First-principles data

Calculations on the Mo_W defect (site 1 of 3) in N3W2 (space group Cm, #8) (1 of 12 replaced) with HSE12s (remark: doubtful: the average over energy may be far from the value at the Fermi level itself, and can even change the other way) yield an average DOS within approximately ±0.4 eV of the Fermi level of 0.041 states/eV per atom.
With DFT-PBEsol, we obtain for a neutral Al interstitial in ZrIn2Al (space group I4/mmm) (36-atom cell) an average DOS within approximately ±0.4 eV of the Fermi level of 0.281 states/eV per atom.
With DFT-PBEsol, we obtain for Nb4Co3Ir (space group Pm) (remark: doubtful: it relaxed to a cell whose proportions differ from the given one's by over 8%) an average DOS within approximately ±0.4 eV of the Fermi level of 0.814 states/eV per atom and an enthalpy of mixing ΔH_mix from the Pnma end members NbCo and NbIr of 23.53 meV/atom.
Calculations on CN3Ti3V (space group R3m, #160) with DFT-r2SCAN yield an average DOS within approximately ±0.4 eV of the Fermi level of 0.422 states/eV per atom.
With HSE12s, we obtain for a neutral Pt-on-Ag antisite (site 3 of 7) in Pt5Ag7 (space group Pm) (36-atom cell) an average DOS within approximately ±0.4 eV of the Fermi level of 0.345 states/eV per atom.
With DFT-r2SCAN, we obtain for Au2CuPd5 (space group I4/mmm, #139) an average DOS within approximately ±0.4 eV of the Fermi level of 0.971 states/eV per atom.
With r2SCAN+SOC, we obtain for Ag2IrZn8 (space group Immm, #71) an average DOS within approximately ±0.4 eV of the Fermi level of 0.253 states/eV per atom.
With TPSS, we obtain for D019 Ir3Mo an average DOS within approximately ±0.4 eV of the Fermi level of 0.637 states/eV per atom.